V_Si near the interface of HfO2/SiO2 on Si(001), 3.0 Å below the upper SiO2/Si(001) interface (interface 1), in the Si by HSE06 (remark: one site in one model; a nearby site is lower; a lower state of another sort isn't counted; this method missed its lab check) => transition level above valence band of Si (+1/0) 0.10 eV, transition level above valence band of Si (0/-1) 0.62 eV, transition level above valence band of Si (-1/-2) 0.95 eV
B_Si + H near the SiO2/Si(001) interface (model 2), depth in Si = 8.0 Å, relative to interface 1 by HISS (remark: one site in one model; one charge is only metastable; the passivant doesn't stay bonded at the defect; its depth differs with its charge; the same calculation in HSE06 missed its lab check) => transition level above valence band of Si (0/-2) 1.70 eV, transition level above valence band of Si (-1/-2) 1.72 eV